DFT results

MgPd<sub>2</sub>Ag (Fm-3m)
functional: OFR2
volume per atom: 16 Å3/atom

K<sub>2</sub>ZnCl<sub>2</sub>Br<sub>2</sub> (I4/mmm)
functional: DFT-PBEsol
electron effective mass: 0.46 mₑ